Computed values

| crystal | space group | case | theory | result | measured |
|---|---|---|---|---|---|
| gallium aluminum arsenide GaAlAs2 | P3m1 | - | DFT (r2SCAN) | calculated largest energy gap near the Fermi level 1.286 eV; calculated energy gap between occupied and unoccupied states 1.286 eV | - |
| InBr (indium(I) bromide) | Cmcm | (010) face, thickness t = 18.1 Å | DFT (r2SCAN) | ionization potential (IP) 4.4 eV | - |
| Ga2AlPAs2 | P3m1 | (11-20) face, thickness t = 4.0 Å | DFT (LDA) | calculated minimum direct energy gap 1.883 eV | - |
| c-silicon | - | (111) face, 15.7 Å film with H-terminated surfaces | HSE06@PBE | ionization potential (IP) 5.0 eV | - |
| niobium iridium germanide NbIrGe | Pnma | - | DFT (PBE) | formation energy per atom -0.5 eV/atom | - |
| Cd5S2Se2Te | I-4m2 | - | MACE-MPA-0 (machine-learned potential) | bulk modulus K 43 GPa | - |
| YP (yttrium monophosphide) | I4/mmm | - | DFT (PBEsol) | mean density of states in a window of roughly ±0.4 eV centred on EF 0.131 states/eV per atom; direction-averaged Drude plasma frequency 2.509 eV; bare in-plane plasma frequency ωp,ab 2.514 eV; free-carrier plasma energy in the c direction 2.499 eV; ⟨ρλ⟩ (orientational average) 55.27 10⁻¹⁶ Ω m²; bulk resistivity × MFP, basal plane 55.28 10⁻¹⁶ Ω m² | - |
| HfTi2N3 | P-3m1 | Sn substituting for Ti, 1 in 8 | MS2 | mean density of states in a window of roughly ±0.4 eV centred on EF 0.390 states/eV per atom | - |
| AlBN2 | Pmc21 | (010) face, thickness t = 10.0 Å | DFT (PBE) | ionization potential (IP) 5.2 eV | - |
| lithium sodium silver oxide LiNa2AgO2 | C2/c | - | DFT (PBE) | CBM effective mass 0.86 mₑ | - |
| 2H-tungsten telluride | - | - | DFT (LDA) | calculated largest energy gap near the Fermi level 0.763 eV; calculated energy gap between occupied and unoccupied states 0.763 eV | WTe2 (1T', 6-layer polytype): band gap = 0.06 eV (quantum spin Hall monolayer on bilayer graphene/6H-SiC, ARPES) |
| Si3Ge | P-4m2 | - | DFT (r2SCAN) | theoretical density 3.148 g/cm³; average nearest-neighbor distance 2.369 Å; Si–neighbour distance averaged over the 4 closest atoms 2.372 Å; Ge–neighbour distance averaged over the 4 closest atoms 2.394 Å | - |